* α-cristobalite SiO₂(101) with 4.9 single Si-OH groups per nm², reaction O-SiMe3* + WF6 → O-WF5* + SiMe3F (inhibitor's displacement; following O-H* + SiMe3(NMe2) → O-SiMe3* + HNMe2; the grafted Si is bonded to one O of the surface), 1.63 nm² cell: r²SCAN+rVV10 R(W-O) in the transition-state geometry, new bond 2.10 angstrom, R(Si-F) in the transition-state geometry, new bond 2.00 angstrom, R(Si-O) in the transition-state geometry, bond broken 2.06 angstrom, R(W-F) in the transition-state geometry, bond broken 2.01 angstrom, lower bound on ν_imag at the transition state 129 cm-1